Computed values

rhombohedral GaAlO₃ (gallium aluminum oxide) (space group R-3c) / PBE+D3(BJ) (remark: without LO-TO splitting) / top zone-centre optical mode: 712 cm⁻¹
hexagonal RhCo₂ intermetallic (space group P-6m2), -2% [0001] uniaxial strain / MACE-MPA-0 (machine-learned potential) / average volume per atom: 12.2 Å³ per atom
WVN2 (space group P3m1), +1.8% shear strain between [1-100] and [11-20] / revPBE / electronic density of states near the Fermi level (within about 0.2 eV): 0.864 states/eV per atom / ΔE vs. the undeformed cell: 0.886 meV per atom / shearing stress: 1.333 GPa
monoclinic GeSiCSn (space group Cm), +1.5% equibiaxial strain in (100) / DFT-LDA / electronic density of states near the Fermi level (within about 0.2 eV): 0.272 states/eV per atom / ΔE vs. the undeformed cell: 3.242 meV per atom / average of the two in-plane principal stresses (tension taken as positive): 2.002 GPa
CaPbZr2O6 (space group Pmm2) / HSE06@PBE / theoretical minimum direct energy gap: 4.680 eV
alpha2-GaTi₃, -1.5% equibiaxial strain in (0001) / PET-OMat-S (machine-learned potential) (remark: without LO-TO splitting) / top zone-centre optical mode: 285 cm⁻¹
MnBr2, sheet, on the lattice of MnCl2 / DFT (PBE) / net spin moment: 1.67 μB/atom
orthorhombic ordered TiSi₀.₅Ge₀.₅ (space group Pmmm) / DFT (PBE) / average volume per atom: 15.4 Å³ per atom
cubic Al₂Ni intermetallic (space group Fm-3m) / MACE-MPA-0 (machine-learned potential) / B_0: 108 GPa
cubic Na₂KVF₆ (sodium potassium vanadium fluoride) (space group Fm-3m) / DFT (PBEsol) / formation enthalpy: -2.64 eV atom⁻¹
tetragonal Pb₂HfZrO₆ (lead hafnium zirconium oxide) (space group P4mm) / HSE06@PBE / theoretical minimum direct energy gap: 3.701 eV
orthorhombic Ba₃MnTaO₇ (barium manganese tantalum oxide) (space group Aea2) / PBE+U / unit cell dimension a: 5.741 Å / cell parameter along the b axis: 5.741 Å / lattice constant c: 22.36 Å
PbSrZr2O6 (space group P4/mmm) / DFT (PBE) / formation enthalpy: -2.87 eV atom⁻¹
tetragonal NbKO₃ / DFT (PBEsol) / theoretical E_gap: 1.54 eV
Hf2ZrCN (space group R3m) / DFT (PBEsol) / average volume per atom: 14.4 Å³ per atom
orthorhombic ordered InP₀.₂₅As₀.₇₅ (space group Fmm2) / DFT-LDA / E − E(Pmm2 ordering): -0.526 meV per atom